- Sr2Nb5O9 [P4/mmm]: r²SCAN elastic shear modulus 109 GPa, Young modulus 277 GPa
- cubic K5Na24 [I-43m]: r²SCAN elastic shear modulus 2 GPa, Young modulus 7 GPa
- monoclinic Er3Si4Zn4 [C2/m]: GGA-PBEsol elastic shear modulus 57 GPa, Young modulus 140 GPa
- hexagonal AuBaCu [P63/mmc]: r2SCAN+rVV10 elastic shear modulus 22 GPa, Young modulus 57 GPa
- KNb12C8Se8 [P3m1]: r²SCAN elastic shear modulus 31 GPa, Young modulus 78 GPa
- α-Bi2O3 [P21/c]: r2SCAN+U elastic shear modulus 30 GPa, Young modulus 77 GPa; vs measured: Bi2O3 (β (tetragonal)): Young's modulus 90 GPa (490 nm film on fused quartz, (021) oriented, nanoindentation)
- orthorhombic Ge2O6Pt [Pbcn]: r²SCAN elastic shear modulus 137 GPa, Young modulus 349 GPa
- monoclinic O11Ta2Te2 [P21/c]: r²SCAN elastic shear modulus 98 GPa, Young modulus 232 GPa
- rhombohedral Be2N2Zn [R-3m]: r²SCAN elastic shear modulus 50 GPa, Young modulus 136 GPa
- Sr2LaN2 [R-3m]: r2SCAN+rVV10 elastic shear modulus 14 GPa, Young modulus 38 GPa
- tetragonal CoGeNd [P4/nmm]: r2SCAN+rVV10 elastic shear modulus 46 GPa, Young modulus 117 GPa
- Ca3Mg2WSi2O12 [I41/acd]: r²SCAN elastic shear modulus 64 GPa, Young modulus 165 GPa
- Na2Zn2O3 [P43212]: r²SCAN elastic shear modulus 33 GPa, Young modulus 87 GPa
- LaY2S4 [Cmcm]: r²SCAN elastic shear modulus 39 GPa, Young modulus 100 GPa
- cubic NiTi2W [Fm-3m]: r²SCAN elastic shear modulus 84 GPa, Young modulus 218 GPa
- Sc2CuAl3 [R-3m]: r²SCAN elastic shear modulus 71 GPa, Young modulus 172 GPa
- MgAl2Te4 [Aem2]: r2SCAN+rVV10 elastic shear modulus 17 GPa, Young modulus 44 GPa
- Ca10Sb2Te7 [I-4m2]: r2SCAN+rVV10 elastic shear modulus 26 GPa, Young modulus 65 GPa
- Li2Ti4N5 [P-3m1]: r²SCAN elastic shear modulus 51 GPa, Young modulus 127 GPa
- K2Y4C6Te5 [P-3m1]: r2SCAN+rVV10 elastic shear modulus 38 GPa, Young modulus 96 GPa
- orthorhombic AlCa2GaO5 [Ima2]: r²SCAN elastic shear modulus 78 GPa, Young modulus 198 GPa
- rhombohedral LuRu4Sc2W [R-3m]: r²SCAN elastic shear modulus 93 GPa, Young modulus 238 GPa
- Ho2Rh12As7 [P-3]: r²SCAN elastic shear modulus 63 GPa, Young modulus 170 GPa
- Ba4Fe6O12Se [I-43m]: r2SCAN+U+rVV10 elastic shear modulus 20 GPa, Young modulus 55 GPa